Q: What does r2SCAN ΔSCF on r2SCAN+rVV10 geometries give for a surface Hf atom (bonded to 5 O, and to Cl of the adsorbate; 0.8 Å below the adsorbate-free surface's top heavy atom; Hf-O 1.93 to 2.33 Å, Hf-adsorbate Cl 2.77 Å; one of 2 alike) beside reacted BCl3 (split into BCl2 (on Hf and O) and Cl (on Hf)) on bare monoclinic HfO2(001) (coverage 0.95 per nm²) (remark: its lab check passed, but had no case like this; the surface is metastable, as it has a lower form; other products may be lower; less sure for a transition metal in a compound)?
A: The Hf 4f7/2 core-level shift with respect to the substrate line is 0.28 eV, the Hf 4f7/2 XPS shift due to initial-state effects, measured from the substrate's own peak is 0.13 eV and the final-state relaxation term in BE(Hf 4f7/2) − BE(substrate Hf 4f7/2) is 0.15 eV.

Q: What does HSE06 (partly with r2SCAN force constants) + T-matrix and Boltzmann transport give for As substituting for N in wurtzite aluminium nitride (1 × 10^20 defects per cm^3, each with charge +2 and 2 unpaired electrons, no scattering by free carriers, mean over crystal directions) (remark: the same calculation in r2SCAN missed its lab check on dopants that give free carriers; the defect's scattering is probably a little low; leaves out scattering by the defect's spin or reorientation; rough, as its electronic state depends on the k-points)?
A: The lattice thermal conductivity (T = 300 K, boundary mean free path Λ<sub>b</sub> = 20 nm) is 23.9 W/(m K), the lattice thermal conductivity (T = 300 K, boundary mean free path Λ<sub>b</sub> = 100 nm) is 41.6 W/(m K) and the lattice thermal conductivity (T = 300 K, boundary mean free path Λ<sub>b</sub> = 1000 nm) is 56.1 W/(m K).

Task: estimate the HSE06 on r2SCAN geometries result for an O atom (bonded to 1 In and 3 Zn; 3.00 Å from the defect) at interstitial H (charge -1; as H on metal; nearest metals Ga at 1.6 Å, Zn at 2.3 Å, Zn at 2.5 Å, In at 3.1 Å and Ga at 3.1 Å) in a-InGaZnO<sub>4</sub> (cooling rate 270 K/ps) (remark: such values missed their lab check; a learned potential made the glass; usually not the lowest form at this charge).
Answer: ¹⁷O quadrupole coupling constant (C_Q) 2.39 MHz

Task: estimate the harmonic transition-state theory on optB88-vdW//rev-vdW-DF2 result for the elementary step NH<sub>3</sub>* → NH<sub>2</sub>* + H* on NH-covered Ru(0001) with 5.9 preadsorbed NH per nm² (in-plane cell area 1.02 nm²) (remark: the same calculation in rev-vdW-DF2 missed its lab check on clean surfaces' barriers).
Answer: log₁₀ of the forward rate constant k<sub>f</sub> (s⁻¹) at 200 °C 2.6, log₁₀ of the forward rate constant k<sub>f</sub> (s⁻¹) at 300 °C 4.4 and log₁₀ of the forward rate constant k<sub>f</sub> (s⁻¹) at 400 °C 5.7

Task: estimate the optB88-vdW//r2SCAN+rVV10 result for the reaction HfCl4 → HfCl3* + Cl* at a full inhibitor layer of pyrrole (bound by pyrrole → C4H4N* + ½ H2; 4.0 per nm²) on clean Cu(111) (A = 1.48 nm² per cell) (remark: not checked against measurements; the inhibitors move aside, over an unknown barrier).
Answer: energy change of reaction from isolated reactants to adsorbed products -0.95 eV

Q: What does r²SCAN give for an In atom (bonded to 5 O; 3.66 Å from the defect) at an O vacancy holding one H (charge +1; as H on metal; the missing O was bonded to 1 In, 2 Ga and 1 Zn; nearest metals Ga at 1.8 Å, In at 2.0 Å, Ga at 2.5 Å, Zn at 2.6 Å and Ga at 3.7 Å) in non-crystalline In–Ga–Zn oxide with [In]:[Ga]:[Zn] = 1:2:1 (remark: such values missed their lab check, which had only other elements; a learned potential made the glass)?
A: The ¹¹⁵In nuclear quadrupole coupling constant (C_Q) is -308 MHz and the quadrupolar asymmetry parameter η<sub>Q</sub> is 0.28.

Q: What does r2SCAN+rVV10 give for wurtzite Al0.67Sc0.33N with O on 6.25% of the anion sites and compensating vacancies on 2.08% of the cation sites (stress-free, one quasi-random Al31Sc16N45O3 cell)?
A: The open-circuit LA velocity along c, v<sub>L</sub>^D is 8.71 km s⁻¹.

Task: estimate the r2SCAN with semicore states result for an O atom (bonded to 2 In, 1 Ga and 1 Zn at 1.88 to 2.37 Å) in non-crystalline In–Ga–Zn oxide with [In]:[Ga]:[Zn] = 4:2:3 (no defects, quench #3) (remark: such values missed their lab check; a learned potential made the glass).
Answer: ¹⁷O quadrupole coupling constant (C_Q) -2.09 MHz

Task: estimate the DD-r2SCAN result for P substituting for Ge neighboring a Si-site vacancy in zinc-blende SiGe (ordered phase of the alloy, minimum-energy defect configuration at each q) (remark: not checked against measurements).
Answer: algebraically smallest eigenvalue of P<sub>ij</sub>, the elastic dipole tensor, in the 0 charge state (positive if the crystal expands) -20.9 eV, median of the three elastic dipole tensor eigenvalues for the defect with charge 0 (positive when the crystal tends to expand) -7.9 eV and elastic dipole tensor, max. principal value (q = 0, > 0 for expansion) 1.7 eV

Task: estimate the r²SCAN result for an O vacancy near the interface of amorphous SiO2 on amorphous InGaZnO4 (model 2) (2.1 Å into the amorphous InGaZnO4 from interface 2) (remark: one site in one model; shallow levels aren't counted; a lower structure may be missing).
Answer: stable charge state q for any E<sub>F</sub> in the a-InGaZnO<sub>4</sub> gap 2 e

Q: What does r2SCAN ΔSCF on r2SCAN+rVV10 geometries give for a surface Ti atom (bonded to 8 Si, and to I and Hf of the adsorbate; level with the adsorbate-free surface's top heavy atom; one of 2 alike) beside intact adsorbed HfI4 on clean (001)-oriented C54 TiSi<sub>2</sub> surface (adsorbed at an areal density of 0.64/nm²) (remark: its lab check passed, but had no case like this; the thin slab distorts; the surface is metastable, as it has a lower form; its calibration, in a metal, may not carry over)?
A: The Ti 2p3/2 core-level binding energy relative to E<sub>F</sub> (calibrated against one experimental peak) is 453.90 eV.

Q: What does r2SCAN-D4//ωB97X-D3(BJ) give for the reaction Mn(CO)<sub>2</sub>(g) + e⁻ → Mn(CO)⁻(g) + CO⁺(g) + e⁻ (remark: not checked against measurements)?
A: The minimum energy thermochemically required for the reaction at 0 K is 14.96 eV.

Q: What does rev-vdW-DF2 give for the band of the O-H stretch of OH bonded to Hf and Si (one mode per cell) at the reacting site before the step Hf-O-H* + ZrCl4 → Hf-O-ZrCl3* + HCl (earlier: HfCl4 binds at O-H and loses Cl as HCl, then H2O replaces the grafted group's Cl with OH, releasing HCl (three times)) on α-cristobalite SiO<sub>2</sub>(101) with a single-silanol density of 4.9 nm⁻² (in-plane cell area of 1.6 nm²) (remark: not checked against measurements)?
A: The infrared intensity per cell for polarization perpendicular to the surface is 13 km/mol.

Q: What does r2SCAN+rVV10 give for initially bare Ni(100), after adsorbing 16.7 N per nm² (0.96 nm² cell) (remark: a rebuilt layer, which a real surface needn't reach; its electronic state is in doubt)?
A: The mean atoms-in-molecules (AIM) charge by Bader partitioning for added N with Ni coordination number 5 is -1.08 e and the mean bonded N-Ni interatomic distance, added N attached to 5 Ni is 1.814 angstrom.

Q: What does RPBE ΔSCF on r2SCAN+rVV10 geometries give for a Si atom (in C3H7Cl2Si; bonded to C and 2 Cl, and to Ti of the surface) of reacted Si(nPr)Cl3 (split into C3H7Cl2Si (on Ti) and Cl (on Ti)) on bare TiN(100) (coverage 0.86 per nm²) (remark: its lab check passed, but had no case like this; other products may be lower)?
A: The Si 2p3/2 core-level binding energy relative to E<sub>F</sub> (calibrated against one experimental peak) is 101.06 eV.

Task: estimate the r2SCAN+rVV10 result for the etch step (*Si)2(*SiF)Si• + ClF3(g) → (*Si)2(*SiF)SiF + ClF2(g) (the dangling bond taking F from ClF3) on dimer-reconstructed Si(100)-(2×1) surface with each dimer atom capped by one F (surface area of 1.18 nm² per cell) (remark: not checked against measurements).
Answer: binding energy of the reactant on the surface before reaction (negative if bound) -0.49 eV

Q: What does scalar-relativistic MP2 give for an isolated pair of neutral Ar and Ga atoms (lowest electronic state found, relative to the separate atoms) (remark: not checked against measurements)?
A: The potential energy of interaction with the atoms 0.8 Å apart is 207.4 eV, the potential energy of interaction with the atoms 0.9 Å apart is 135.4 eV, the potential energy of interaction with the atoms 1 Å apart is 90.96 eV, the potential energy of interaction with the atoms 1.1 Å apart is 61.57 eV, the potential energy of interaction with the atoms 1.2 Å apart is 41.66 eV and the potential energy of interaction with the atoms 1.3 Å apart is 28.23 eV.

Task: estimate the PBE0-D3(BJ)//ωB97X-D3(BJ) result for the gas-phase dissociation NClBr → NCl + Br (remark: not checked against measurements).
Answer: ΔE<sub>diss</sub>(0 K) 1.49 eV

Q: What does r2SCAN+rVV10 give for benzaldehyde adsorbed on bare W(110) (not dissociated, surface concentration 0.88E14 cm-2) (remark: this method missed its lab check)?
A: The adsorption energy (negative if bound) is -4.87 eV.

Q: What does HSE06 ΔSCF on r2SCAN+rVV10 geometries give for an S atom (in SH; bonded to H, and to Al of the surface) of reacted H2S (split into SH (on Al) and H (on O)) on bare (0001) surface of α-Al<sub>2</sub>O<sub>3</sub> (adsorbed at an areal density of 0.73/nm²) (remark: not checked against measurements; other products may be lower)?
A: The ΔBE(S 2p3/2) vs. gas-phase H<sub>2</sub>S (reference S bonded to 2 H) is -3.26 eV.

Task: estimate the LDA on r2SCAN+rVV10 geometries result for t-KNbO<sub>3</sub>(001) (space group P4mm) between TiC(001) electrodes in short circuit (16 cation planes thick, ending in NbO2 below and KO above, rock-salt TiC strained to fit the film, abrupt single-domain model) (remark: not checked against measurements; the electrode is strained by up to 8.1%; sensitive to the k-mesh; carriers spilled into the film in r2SCAN+rVV10, so barriers and fields reflect a pinned band edge, not the interface).
Answer: difference in average electron barrier height of the two interfaces (polarization up minus down) -0.05 eV

Task: estimate the rev-vdW-DF2 with spin-orbit coupling result for a 5-layer stack of WS2 in AbA CaC AcA BaB AbA stacking (anion positions in capital letters, lowest atomic plane first) (remark: not checked against measurements).
Answer: mean on-site electrostatic potential of layer 2 with respect to that of layer 1 (layers labeled from the bottom) 67.7 mV, mean on-site electrostatic potential of layer 3 with respect to that of layer 2 (layers labeled from the bottom) 0.8 mV, mean on-site electrostatic potential of layer 4 with respect to that of layer 3 (layers labeled from the bottom) 60.0 mV and mean on-site electrostatic potential of layer 5 with respect to that of layer 4 (layers labeled from the bottom) -8.3 mV

Q: What does a collision-limit estimate on CCSD(T)//PBE0-D3(BJ) give for the gas-phase reaction Zn(NCO)2 → Zn(NCO) + NCO (remark: not checked against measurements)?
A: The upper bound on log10(k∞/s⁻¹) at 200 °C is -30.0, the upper bound on log10(k∞/s⁻¹) at 300 °C is -21.5 and the upper bound on log10(k∞/s⁻¹) at 400 °C is -15.6.

Q: What does PBEsol ΔSCF on r2SCAN+rVV10 geometries give for an F atom (bonded to 3 Mo of the surface; one of 3 alike) of reacted NF3 (split into N (on Mo) and 3 × F (on Mo)) on clean Mo(110) (adsorbed at an areal density of 0.89/nm²) (remark: not checked against measurements; other products may be lower)?
A: The F 1s core-level shift (CLS) from F bound to N in gas-phase NF<sub>3</sub> after conversion to the vacuum scale by adding the adsorbate-free surface's work function is -5.23 eV.

Task: estimate the rev-vdW-DF2 result for solid Ga(C3H9OP)Cl3 (C3H9OP has SMILES CP(C)(C)=O) (molecular crystal, space group Cc, 2 formula units per primitive cell) (remark: this method missed its lab check on differences between like compounds).
Answer: vibrational zero-point energy of the vapour relative to the solid -1.7 kJ/mol

Q: What does ωB97M-V/C-PCM//B3LYP-D4 give for the aqueous cleavage of the Si-N bond of Si(NH2)F2-N(SiH3)2 (a cluster model of silicon nitride) by HF with H3O⁺ (3 further explicit waters, etchant at 1 mol/L, its parts already together, associative path) (remark: this method missed its lab check; probably overstates the barrier, as another protonated group would leave first; ωB97M-V's Si-N barriers are far below those from measured etch rates)?
A: The Δ‡G at 25 °C (greatest increase from the reactants or any preceding local minimum) is 50.4 kJ/mol and the log10 of the pseudo-first-order Eyring rate constant per bond in s⁻¹ at 25 °C and 1 mol/L preassociated etchant is 4.0.

Q: What does PBE0-D3(BJ) give for gaseous Ag(dmamp) (dmamp: 1-dimethylamino-2-methyl-2-propoxo)?
A: The d_Ag-O (central atom-ligand bond) is 2.101 angstrom, the d_Ag-N (central atom-ligand bond) is 2.443 angstrom, the central Ag atomic charge from intrinsic atomic orbitals is 0.62 e and the atoms-in-molecules (AIM) charge of the central Ag atom is 0.56 e.

Q: What does HSE give for interstitial hydrogen in amorphous indium gallium oxide (In:Ga = 2:1) (structure 3, 180 atoms per cell) (remark: a learned potential made the glass; not checked against measurements; the RPA puts such levels lower in energy)?
A: The E<sub>CBM</sub> − ε(+1/-1) for the lowest-energy site at each q (hydride only at q = -1) is -1.23 eV and the +1/-1 transition level depth below the conduction band edge, from the global-minimum site of each charge state is -0.84 eV.

Q: What does ωB97M-V/C-PCM//B3LYP-D4 give for the aqueous cleavage of the P-O bond of [PH(O)2-OPH(O)2]²⁻ by water (associative pathway in pure water, 3 extra explicit H2O) (remark: this method missed its lab check; in ωB97M-V/SMD it lies below a neighboring minimum, so is no barrier from that side; continuum solvation is poor at so high a charge)?
A: The Gibbs free energy change ΔG on going from the separated reactants to the second TS (P–O scission) at 25 °C is 97.4 kJ/mol.

Q: What does r2SCAN+rVV10 give for the reaction BH2* → BH* + H* (decomposition of an adsorbed fragment; the group's H moves to a surface Ge atom that is three or more bonds from its site, and its B atom bonds to a surface Ge atom that is two bonds from its site) at the two atoms of one dimer (Ge-BH2 and Ge-H) on otherwise clean Ge (001)-2×1 surface with −1.5% in-plane lattice strain (A = 2.48 nm² per surface cell) (remark: a state with two lone dangling bonds may have a lower, spin-polarized form; the surface rearranged as it relaxed)?
A: The formed H-Ge bond length in the final state (FS) is 1.54 angstrom and the formed B-Ge bond length in the final state (FS) is 2.05 angstrom.

Task: estimate the ωB97M-V/SMD//B3LYP-D4 result for the intermediate in the aqueous cleavage of the Si-O bond of Si(OPO(OH)2)(OSiH3)2-OSiH3 (a cluster model of SiO2) by F⁻ (3 further explicit waters, etchant at 1 mol/L, associative path; at this point: adduct).
Answer: Wiberg bond index of the Si–O bond to the leaving group 0.65, net atomic charge of the silicon centre from intrinsic atomic orbitals 1.89 e, IAO charge on the leaving O -0.99 e and Si-F Wiberg bond order (new bond) 0.44

Q: What does r2SCAN+rVV10 give for an unsupported 8-cation-layer ZrO<sub>2</sub> (100) slab cleaved from the tetragonal P42/nmc phase (clean surfaces, biaxial strain ε = -1.5%, indices of the 3.6 × 3.6 × 5.2 Å bulk cell) (remark: not checked against measurements)?
A: The in-plane stress along the 5.13 Å cell edge in the bulk crystal at the same strain (tensile positive) is -5.39 GPa, the normal stress in the film plane at 90° to the 5.13 Å cell edge for bulk material under identical strain (compression negative) is -4.33 GPa and the in-plane shear stress along the 5.13 Å cell axis (absolute value, bulk reference at the same strain) is 0.04 GPa.